DFT results

transition-state theory on rev-vdW-DF2//r2SCAN+rVV10 predicts that the reaction Ru(tmm)(CO)3 → Ru(tmm)(CO)2* + CO (Ru(tmm)(CO)3 = tricarbonyl(trimethylenemethane)ruthenium) at a full inhibitor layer of 1,3-dimethylimidazol-2-ylidene (bound by IMe + H* → C5H9N2*; 0.7 per nm²) on amorphous SiO2 surface with an OH density of 4.1 nm⁻² (1.45 nm² supercell, gas pressure 10 Pa) (remark: not checked against measurements; from a constrained structure, not a true saddle; one patch of a glass that a learned potential made; the slab has a lower form; with estimated vibrations) has an Arrhenius activation energy for reaction from the adsorbed state (250 °C) of 1.62 eV, a decadic logarithm of the rate coefficient in s⁻¹ for reaction out of the adsorbed state at 250 °C of -3.6, a log10 of the reverse rate constant in s⁻¹ at 250 °C of 6.7 and a log10 of the probability of reaction per gas-surface collision at 250 °C of -16.1.
HSE06 ΔSCF on r2SCAN+rVV10 geometries predicts that an O atom (in C5HF6O2; bonded to C, and to In of the surface) of reacted hexafluoroacetylacetone (enol) (split into C5HF6O2 (on In and Zn) and H (on O)) on pristine am-InGaZnO4 surface (areal coverage of 0.86 per square nanometer) (remark: not checked against measurements; one small patch, and a learned potential made the glass; other products may be lower) has a core-level O 1s binding-energy shift (relative to O bonded to C in gaseous Hhfac) of -0.65 eV.